First-principles data

crystal, space group, case, theory, remark, result, measured
orthorhombic ZnSiN2, Pna21, "temperature: 300, grain: 20, mass of: Zn, mass: 28.1", "Boltzmann equation in r2SCAN, with Zn's mass set to 28.1", -, "relative coherence contribution to the lattice thermal conductivity at 300 K (BTE, r2SCAN, one element's mass changed) 0.41 %; four-phonon contribution to the total scattering rate of heat-carrying phonons at 300 K with one element's mass modified (BTE, r2SCAN) 2.6 %; phonon MFP at 50% κL accumulation at 300 K from the r2SCAN BTE with the atomic mass of one element modified 410.1 nm; κL along a at 300 K (BTE, r2SCAN, one element's mass modified) 68.17 W/m-K; b-axis lattice thermal conductivity at 300 K (BTE, r2SCAN) with the atomic mass of one element changed 72.48 W/m-K; κph ∥ c (300 K, phonon BTE, DFT-r2SCAN, modified mass for one element) 79.38 W/m-K", -
LiIn3GaP3TeS, Imm2, -, r2SCAN+rVV10, -, cell volume per atom 24.9 Å³/atom, -
AcTa2O6, P4/mmm, -, r2SCAN+rVV10, -, "unscreened plasma frequency along a 3.28 eV; b-axis plasma energy ħω_p 3.28 eV; intraband plasma frequency for c-axis polarisation 2.75 eV; maximum directional plasma frequency ωp,max 3.28 eV", -
ordered Ge0.25Si0.75, R3m, -, r2SCAN+rVV10, -, formation energy 0.01 eV/atom, -
ZnNiO2, R-3m, -, r2SCAN+U, -, magnetization M 0.00 Bohr magnetons per atom, -
Ti2V3C5, R-3m, -, r2SCAN meta-GGA, -, magnetization M 0.00 Bohr magnetons per atom, -
ordered Cd0.5Zn0.5P2, P212121, temperature: 300, "Boltzmann equation in PET-MAD, on a structure that the potential relaxed and DFT didn't", -, "coherence (tunnelling) conductivity normalised to total κL at 300 K (BTE, MLIP force constants) 1.31 %; four-phonon scattering fraction for heat-carrying phonons at 300 K (BTE, MLIP) 6.9 %; phonon MFP at 50% of cumulative κL at 300 K from the Boltzmann transport equation with an MLIP 215.0 nm; MLIP lattice thermal conductivity in the a direction at 300 K from the phonon BTE 7.58 W/m-K; lattice contribution to the thermal conductivity along b at 300 K (Boltzmann transport, ML interatomic potential) 6.85 W/m-K; c-axis phonon thermal conductivity κph at T = 300 K (Boltzmann transport equation, MLFF) 7.36 W/m-K", -
ordered Cd0.5Zn0.5Sb2, P212121, (103) surface plane, r2SCAN meta-GGA, perhaps lowered by a distortion, surface energy σ 0.39 J/m2, -
Zn3InNS3, R3m, -, r2SCAN+rVV10, -, magnetization M 0.00 Bohr magnetons per atom, -
LaBiO2S, Cmcm, (130) surface plane, r2SCAN meta-GGA, -, ionization potential (IP) 4.91 eV, -
PtTe8, Fmmm, -, "r2SCAN, from the optical spectrum", -, plasma frequency ωp of the free electrons 2.55 eV, -
Si2OS3, P-31m, -, r2SCAN meta-GGA, -, cell volume per atom 22.1 Å³/atom, -
Mg5Bi2Sb8, I4122, "temperature: 900, bands: hse06, doping: 19", "Boltzmann transport at a constant relaxation time (r2SCAN's bands fitted to HSE06's, with spin-orbit coupling)", -, "CRTA Seebeck coefficient α at 900 K for 10¹⁹ cm⁻³ electron doping -431 μV/K; electron conductivity effective mass at 900 K and a carrier concentration of 10¹⁹ cm⁻³ 0.36 mₑ; Nv*K* for 10¹⁹ electrons/cm³ at T = 900 K 4.2; doping-optimized n-type power factor at 900 K for a 10 fs scattering time 45.1 μW/(cm K²); (S²σ)_max for electron doping along the highest-PF axis (CRTA, τ = 10 fs, T = 900 K) 53.2 μW/(cm K²); n-type PF_best/PF_worst at 900 K and the optimal doping for the best axis 1.8", -
SnS, C2, -, r2SCAN+rVV10, -, calculated band-gap energy 0.84 eV, "SnS (herzenbergite, Pnma): band gap 1.1 eV (indirect)"
Lu2HgS4, Fd-3m, "gap: HSE06, wavelength: 589, thickness: 500", "r2SCAN with independent particles and HSE06's gap, at long wavelengths", -, long-wavelength refractive index (IPA) 2.54; IPA birefringence Δn(0) in the static limit 0.000, -
Ni2AlSi3, I-42d, -, r2SCAN meta-GGA, -, "phonon-limited resistivity at 300 K along the most conductive direction (r2SCAN, with any spin-orbit correction) 5.46 micro-ohm cm", -
TmHS, P-6m2, temperature: 300, Boltzmann equation in r2SCAN, -, "r2SCAN BTE lattice thermal conductivity at 300 K, averaged over x, y and z 24.34 W/m-K; lowest directional κL at 300 K (r2SCAN) 22.4 W/m-K; max-to-min anisotropy ratio of the phonon thermal conductivity at 300 K from r²SCAN BTE calculations 1.13; average frequency-normalised phonon linewidth at 300 K (Boltzmann transport, r2SCAN) 0.45 %; r2SCAN BTE coherent share of κ_lat at 300 K 0.07 %", -
Gd2Be3W2O12, I41/acd, -, "HSE06, on the structure from r2SCAN, of the electrons alone, at long wavelengths", -, n 2.041; Δn 0.071, -
Dy2Zn17, R-3m, -, r2SCAN meta-GGA, -, calculated density 8.15 g/cc; formation energy ΔEcp relative to the most competing phases -23 meV per atom; DOS at the Fermi level 0.21 per eV per atom, -
Li2InAl, Pmma, (001) surface, r2SCAN meta-GGA, -, surface energy σ 0.73 J/m2, -
SrHgTi2O6, P42mc, -, r2SCANh, -, cell volume per atom 11.6 Å³/atom, -
PrBiO3, R3c, -, "PBEsol, with HSE06's band energies", -, "percentage of n-type resistivity due to acoustic-phonon scattering, rounded to the nearest 5% 30 %; τm (electrons) 8 fs; μe (best axis, full e–ph matrix elements) 15 cm2/V·s; magnitude of the thermoelectric power α for electron doping of 10¹⁸ cm⁻³ within that model 580 μV/K; n-type density-of-states effective mass from HSE06 bands 3.04 mₑ; basal-plane electron mobility (tetragonal, trigonal or hexagonal crystal) 10 cm2/V·s", -
Sn2P2S6, R-3, -, "r2SCAN with the gap of HSE06, with independent particles", -, optical constant k of the film at 365 nm 0.90; film refractive index at 365 nm 3.64, -
ZnIrSbSeS, Pca21, "wavelength: 430, thickness: 500, diameter: 20, bias: 1.2, gap: HSE06, bands: semilocal", AMSET (on r2SCAN's bands), -, μe in the photodiode 19.8 cm2/V·s; photodiode hole mobility μh 13.1 cm2/V·s, -